First-principles data

formula  symmetry  theory  computed VBM–CBM gap [eV]
NbSi4CGe4  No. 160  r2SCAN+rVV10  0.00